DFT results

compound & system & method & remark & ⁶⁷Zn quadrupole coupling C_Q (eQV_zz/h) [MHz] \\
\hline
amorphous-phase InGaZnO$_{4}$ & Zn atom (bonded to 4 O; to 5 O without the defect; 3.92 Å from the defect) at an O vacancy (charge 0; the missing O was bonded to 2 In, 1 Ga and 1 Zn; nearest metals In at 1.9 Å, Zn at 2.0 Å, Ga at 2.0 Å, In at 2.1 Å and Zn at 3.3 Å) & HSE06 on r2SCAN geometries & such values missed their lab check; a learned potential made the glass & 42.6 \\